Simulation summary

monoclinic TaWMo2S8 in Pm was studied in r²SCAN+D3(BJ), where its density of states N(E) averaged over approximately E_F ± 0.4 eV equals 0.225 states/eV per atom.
Within LDA, the (11-20) trigonal NaLiCuF6 surface in P312 (5.0-Å-thick slab) is found to have a magnetic moment of 0.00 μ_B/atom.
Within r²SCAN+D3(BJ), triclinic Al2SnIBr5 in P1 is found to have an effective mass of electrons of 1.33 m_0.
Within r²SCAN+SOC, the (110) surface of Ca3Pd2As4 in C2/m (8.1 Å film) is found to have a computed band gap of 0.00 eV.
An ultrathin sheet of rhombohedral SrMgBiI in R-3m (1 ML) was studied in HSE06+D3, where its computed direct band gap equals 1.984 eV.
A neutral Te vacancy (site 2 of 4) in Cd4ZnSeTe4 in Cm (30-atom cell, from the pure elements) was studied in r²SCAN+rVV10, where its ΔE_f equals 2.76 eV.
Within r²SCAN, a Sn_{Ta} center in tetragonal TaZnAl2 in P4/mmm (1-in-8 replacement) is found to have a density of states N(E) averaged over approximately E_F ± 0.4 eV of 0.366 states/eV per atom.
Within r²SCAN, orthorhombic Mg6SiGe3 in Amm2 is found to have a density of states N(E) averaged over approximately E_F ± 0.4 eV of 0.268 states/eV per atom and an enthalpy of mixing ΔH_mix from the P4/mbm end members Mg3Si2 and Mg3Ge2 of 1.633 meV per atom.
The (101) surface of Sc4ZrNi5 in P4/mmm (6.1 Å film) was studied in r²SCAN, where its work function φ equals 3.77 eV.
Within GGA-PBEsol, tetragonal Mg4ScRh5 in P4/mmm is found to have an elastic tensor component C44 of 73.63 GPa, a ν (Hill average) of 0.287, a polycrystalline P-wave velocity of 5.470 km/s, a polycrystalline transverse sound velocity of 2.987 km/s and a θ_D from elastic constants of 402.7 K.
orthorhombic Ag2Ga3Sn3 in C222 was studied in GGA-PBEsol, where its density of states N(E) averaged over approximately E_F ± 0.4 eV equals 0.383 states/eV per atom.
Within r²SCAN+D3(BJ), I substituting for Te (site 1 of 3) in Ag2SnTe3 in Fdd2 (1 in 12) is found to have a computed maximum bandgap in the neighbourhood of the Fermi energy of 0.426 eV and a computed energy of the lowest unoccupied state relative to the highest occupied state of 0.000 eV. In experiments on undoped Ag2SnTe3 (phase not stated), the band gap is 0.08 eV (thermal gap, transport).
A Bi_{Te} center (next to 2 Cu and 2 Zr) in monoclinic Cu2ZrTe3 in C2/m (1-in-12 replacement) was studied in HSE, where its density of states N(E) averaged over approximately E_F ± 0.4 eV equals 0.191 states/eV per atom.
The (110) surface of IrRhNi2Al4 in P4/mmm (6.2 Å film) was studied in HSE (remark: doubtful: it includes the strain energy of another functional's geometry), where its surface energy per unit area equals 1.87 J/m^2.
the (001) triclinic Ti5Mo surface in P-1 (6.6-Å-thick slab) was studied in r²SCAN+SOC, where its work function φ equals 4.29 eV.
layered LiMoO2 in R-3m was studied in HSE (remark: doubtful: it includes the strain energy of another functional's geometry), where its ΔE_f equals -1.83 eV/atom.